compound & case & theory & remark & result \\
\hline
amorphous Si3N4 with 4.3 NH2 and 4.3 NH per nm² & reaction N-H* + HfCp(OMe)3 → N-Hf(C5H5)(OMe)2* + MeOH (HfCp(OMe)3 = (cyclopentadienyl)trimethoxohafnium) at a full inhibitor layer of acetic acid (bound by AcOH + NH2* → C2H3O2* + NH3; 4.3 per nm²), 1.16 nm² cell, gas at 10 Pa & transition-state theory on optB88-vdW//r2SCAN+rVV10 & not checked against measurements; its edge-sharing tetrahedra may be unusually reactive; one patch of a glass that a learned potential made; the slab has a lower form; with estimated vibrations & Arrhenius activation energy E$_{a}$ with the adsorbed state as initial state, T = 250 °C 1.47 eV; log10[k(250 °C)/s⁻¹] for the adsorbed precursor state reacting -1.1; base-10 logarithm of the reverse rate coefficient in s⁻¹ at 250 °C 9.9; log10 of the fraction of impinging molecules that react at 250 °C -16.2 \\
amorphous Al$_{2}$O$_{3}$ with 7.2×10¹⁴ OH/cm² & reaction O-H* + Mo(NtBu)2(NMe2)2 → O-Mo(NtBu)2(NMe2)* + HNMe2 (Mo(NtBu)2(NMe2)2 = bis(tert-butylimido)bis(dimethylamido)molybdenum) at a full inhibitor layer of acetylacetone (enol) (bound by Hacac + OH* → C5H7O2* + H2O; 3.6 per nm²), less one molecule per cell,, 1.11 nm² cell, gas at 10 Pa & transition-state theory on r2SCAN+rVV10 & not checked against measurements; a lower path may exist; crowded by its periodic images; one patch of a glass that a learned potential made; the slab has a lower form; with estimated vibrations & Arrhenius activation energy E$_{a}$ with the adsorbed state as initial state, T = 250 °C 1.90 eV; log10 of the pre-exponential factor for the reaction from the adsorbed state in s⁻¹ at 250 °C 8.4; log10[k(250 °C)/s⁻¹] for the adsorbed precursor state reacting -9.9 \\
bare Mo(110) & reaction MoO2Cl2 → MoOCl2* + O* at a full inhibitor layer of 1-hexyne (bound by BuCCH → C6H9* + ½ H2; 5.9 per nm²), less one molecule per cell,, 1.54 nm² cell, gas at 10 Pa & transition-state theory on optB88-vdW//r2SCAN+rVV10 & not checked against measurements; from a constrained structure, not a true saddle; other bonds change too; the top may be a constrained point on the way into the layer; with estimated vibrations & Arrhenius activation energy E$_{a}$ with the adsorbed state as initial state, T = 400 °C 0.28 eV; log10[k(400 °C)/s⁻¹] for the adsorbed precursor state reacting 10.0; base-10 logarithm of the reverse rate coefficient in s⁻¹ at 400 °C -7.1; log10 of the fraction of impinging molecules that react at 400 °C -2.0 \\
amorphous SiO2 with 4.1 OH per nm² & reaction O-H* + BuCCH → O-(BuCCH·H)* (BuCCH = 1-hexyne), 1.45 nm² cell, gas at 10 Pa & transition-state theory on ωB97M-V//r2SCAN+rVV10 & r2SCAN+rVV10 missed its lab check on sticking probabilities; one patch of a glass that a learned potential made; the slab has a lower form & Arrhenius activation energy E$_{a}$ with the adsorbed state as initial state, T = 250 °C 1.71 eV; log10[k(250 °C)/s⁻¹] for the adsorbed precursor state reacting -4.9; base-10 logarithm of the reverse rate coefficient in s⁻¹ at 250 °C -9.9; log10 of the fraction of impinging molecules that react at 250 °C -13.9 \\
amorphous Ta2O5 with 4.7 OH per nm² & reaction Ru(tmm)(CO)3 → Ru(tmm)(CO)2* + CO (Ru(tmm)(CO)3 = tricarbonyl(trimethylenemethane)ruthenium) at a full inhibitor layer of butanethiol (bound by BuSH + OH* → C4H9S* + H2O; 3.1 per nm²), 1.27 nm² cell, gas at 10 Pa & transition-state theory on optB88-vdW//r2SCAN+rVV10 & not checked against measurements; from a constrained structure, not a true saddle; one patch of a glass that a learned potential made; the slab has a lower form; with estimated vibrations & Arrhenius activation energy E$_{a}$ with the adsorbed state as initial state, T = 250 °C 1.70 eV; log10[k(250 °C)/s⁻¹] for the adsorbed precursor state reacting -3.6; base-10 logarithm of the reverse rate coefficient in s⁻¹ at 250 °C 12.2; log10 of the fraction of impinging molecules that react at 250 °C -14.1 \\
pristine TiN(100) & reaction [C3H7O]* + Ru(EtCp)2 → EtCp* + [C3H7O]Ru(EtCp) (Ru(EtCp)2 = bis(ethylcyclopentadienyl)ruthenium) at a full inhibitor layer of isopropanol (bound by iPrOH → C3H7O* + ½ H2; 5.0 per nm²), 1.78 nm² cell, gas at 10 Pa & transition-state theory on rev-vdW-DF2//r2SCAN+rVV10 & not checked against measurements; from a constrained structure, not a true saddle; its electronic state is in doubt; with estimated vibrations & Arrhenius activation energy E$_{a}$ with the adsorbed state as initial state, T = 250 °C 8.91 eV; log10[k(250 °C)/s⁻¹] for the adsorbed precursor state reacting -72.3 \\
clean W(110) & reaction MoO2Cl2 → MoOCl2* + O* at a full inhibitor layer of pyridine (bound by pyridine → C5H4N* + ½ H2; 4.7 per nm²), 1.48 nm² cell, gas at 10 Pa & transition-state theory on r2SCAN+rVV10 & not checked against measurements; from a constrained structure, not a true saddle; the adsorbed precursor is ionized, so this holds only at about one per cell; the inhibitors move aside, over an unknown barrier; the rate leaves out the wait in a deeper state, so may be far too fast; the top may be a constrained point on the way into the layer; with estimated vibrations & Arrhenius activation energy E$_{a}$ with the adsorbed state as initial state, T = 400 °C 0.29 eV; log10 of the pre-exponential factor for the reaction from the adsorbed state in s⁻¹ at 400 °C 12.0; log10[k(400 °C)/s⁻¹] for the adsorbed precursor state reacting 9.8; log10(r$_{fwd}$ / s⁻¹) per site at 400 °C, reverse reaction neglected 3.8 \\
clean Ru(0001) & reaction Hf(NEtMe)4 → C12H31HfN4* + H* (by C-H scission; Hf(NEtMe)4 = tetrakis(ethylmethylamido)hafnium) at a full inhibitor layer of pyridine (bound by pyridine → pyridine*; 2.5 per nm²), less one molecule per cell,, 1.57 nm² cell, gas at 10 Pa & transition-state theory on r2SCAN+rVV10 & not checked against measurements; with estimated vibrations & Arrhenius activation energy E$_{a}$ with the adsorbed state as initial state, T = 250 °C 0.44 eV; log10 of the pre-exponential factor for the reaction from the adsorbed state in s⁻¹ at 250 °C 9.7; log10[k(250 °C)/s⁻¹] for the adsorbed precursor state reacting 5.5; base-10 logarithm of the reverse rate coefficient in s⁻¹ at 250 °C 7.8; log10 of the fraction of impinging molecules that react at 250 °C -2.5 \\
amorphous HfO$_{2}$ with 6.7×10¹⁴ OH/cm² & reaction Hf(NMe2)4 → HfC8H24N4(H)* (in which the surface's O-H bond parts, with what it took from the surface in brackets; Hf(NMe2)4 = tetrakis(dimethylamido)hafnium) at a full inhibitor layer of 1,2,4-triazole (bound by triazole + OH* → C2H2N3* + H2O; 4.2 per nm²), 1.19 nm² cell, gas at 10 Pa & transition-state theory on ωB97M-V//r2SCAN+rVV10 & not checked against measurements; one patch of a glass that a learned potential made; with estimated vibrations & Arrhenius activation energy E$_{a}$ with the adsorbed state as initial state, T = 250 °C 0.56 eV; log10[k(250 °C)/s⁻¹] for the adsorbed precursor state reacting 7.7; base-10 logarithm of the reverse rate coefficient in s⁻¹ at 250 °C 4.1; log10(r$_{fwd}$ / s⁻¹) per site at 250 °C, reverse reaction neglected 3.3 \\
hydroxylated monoclinic ZrO$_{2}$($\bar{1}$11) with 4.5 bridging OH nm⁻² & reaction O-H* + Ru(EtCp)2 → O-Ru(EtCp)* + EtCpH (Ru(EtCp)2 = bis(ethylcyclopentadienyl)ruthenium) at a full inhibitor layer of acetic acid (bound by AcOH + OH* → C2H3O2* + H2O; 4.5 per nm²), less one molecule per cell,, 1.33 nm² cell, gas at 10 Pa & transition-state theory on ωB97M-V//r2SCAN+rVV10 & not checked against measurements; with estimated vibrations & Arrhenius activation energy E$_{a}$ with the adsorbed state as initial state, T = 250 °C 3.40 eV; log10[k(250 °C)/s⁻¹] for the adsorbed precursor state reacting -20.2; base-10 logarithm of the reverse rate coefficient in s⁻¹ at 250 °C 3.8; log10 of the fraction of impinging molecules that react at 250 °C -26.8 \\
amorphous TiO2 with 4.1 OH per nm² & reaction O-H* + HfCl4 → O-HfCl3* + HCl at a full inhibitor layer of ethanol (bound by EtOH + OH* → C2H5O* + H2O; 4.1 per nm²), less one molecule per cell,, 1.46 nm² cell, gas at 10 Pa & transition-state theory on rev-vdW-DF2//r2SCAN+rVV10 & not checked against measurements; from a constrained structure, not a true saddle; one patch of a glass that a learned potential made; the products lie above the transition state; with estimated vibrations & Arrhenius activation energy E$_{a}$ with the adsorbed state as initial state, T = 250 °C 0.79 eV; log10[k(250 °C)/s⁻¹] for the adsorbed precursor state reacting 5.5; log10 of the fraction of impinging molecules that react at 250 °C 0.0 \\
bare Cu(111) & reaction Hf(OiPr)4 → Hf(OiPr)3* + OiPr* (Hf(OiPr)4 = tetraisopropoxohafnium) at a full inhibitor layer of acetylacetone (enol) (bound by Hacac → C5H7O2* + ½ H2; 2.7 per nm²), 1.48 nm² cell, gas at 10 Pa & transition-state theory on rev-vdW-DF2//r2SCAN+rVV10 & not checked against measurements; an unconfirmed saddle; the inhibitors move aside, over an unknown barrier; with estimated vibrations & Arrhenius activation energy E$_{a}$ with the adsorbed state as initial state, T = 250 °C 0.53 eV; log10[k(250 °C)/s⁻¹] for the adsorbed precursor state reacting 8.0; log10(r$_{fwd}$ / s⁻¹) per site at 250 °C, reverse reaction neglected -1.7 \\
wurtzite CoO(0001) with 5.7 bridging OH per nm² (a model of cobalt's native oxide), carrying the product of MoCl5 → MoCl4* + Cl* & reaction MoCl4* + H2 → MoHCl3* + HCl, 1.40 nm² cell, gas at 10 Pa & transition-state theory on optB88-vdW//r2SCAN+rVV10 & not checked against measurements; a lower path may exist; a spin crossing wasn't calculated; the precursor's own reaction is doubtful; this method nearly closes the oxide's gap & Arrhenius activation energy E$_{a}$ with the adsorbed state as initial state, T = 250 °C 0.85 eV; log10[k(250 °C)/s⁻¹] for the adsorbed precursor state reacting 4.5; log10 of the fraction of impinging molecules that react at 250 °C -13.3 \\
AlN(0001) with 0.75 ML NH$_{2}$ + 0.25 ML NH$_{3}$ on the surface Al atoms & reaction Ru(dmbd)(CO)3 → Ru(dmbd)(CO)2* + CO (Ru(dmbd)(CO)3 = tricarbonyl(2,3-dimethylbutadiene)ruthenium), 1.00 nm² cell, gas at 10 Pa & transition-state theory on HSE06-D3(BJ)//r2SCAN+rVV10 & r2SCAN+rVV10 missed its lab check on sticking probabilities; a lower path may exist; the polar slab has an unscreened field; the saddle may be that of another motion & Arrhenius activation energy E$_{a}$ with the adsorbed state as initial state, T = 250 °C 1.85 eV; log10[k(250 °C)/s⁻¹] for the adsorbed precursor state reacting -3.6; base-10 logarithm of the reverse rate coefficient in s⁻¹ at 250 °C 6.7; log10 of the fraction of impinging molecules that react at 250 °C -16.0 \\
model native oxide of Cu: Cu$_{2}$O(100), bridging OH coverage 5.6 per nm² & reaction O-H* + hexyne → O-(hexyne·H)* (hexyne = 3-hexyne), 1.43 nm² cell, gas at 10 Pa & transition-state theory on rev-vdW-DF2//r2SCAN+rVV10 & this method missed its lab check on sticking probabilities; a lower path may exist & Arrhenius activation energy E$_{a}$ with the adsorbed state as initial state, T = 250 °C 1.28 eV; log10[k(250 °C)/s⁻¹] for the adsorbed precursor state reacting -1.0; base-10 logarithm of the reverse rate coefficient in s⁻¹ at 250 °C -5.7; log10 of the fraction of impinging molecules that react at 250 °C -12.7 \\
amorphous Si$_{2}$N$_{2}$O (1.7 NH$_{2}$/nm², 3.4 OH/nm², 3.4 NH/nm²) & reaction O-H* + SiHCl3 → O-SiHCl2* + HCl, 1.18 nm² cell, gas at 10 Pa & transition-state theory on rev-vdW-DF2//r2SCAN+rVV10 & this method missed its lab check on sticking probabilities; includes a surface proton's move; its edge-sharing tetrahedra may be unusually reactive; one patch of a glass that a learned potential made; the slab has a lower form & Arrhenius activation energy E$_{a}$ with the adsorbed state as initial state, T = 250 °C 0.18 eV; log10[k(250 °C)/s⁻¹] for the adsorbed precursor state reacting 10.7 \\